polar o-HfO2 co-doped with cation-site La (12.5%) and anion-site F (6.25%), no applied stress, one SQS realization with cell contents Hf28La4O60F4 / r2SCAN+rVV10 / average bond length lav of F 2.204 Å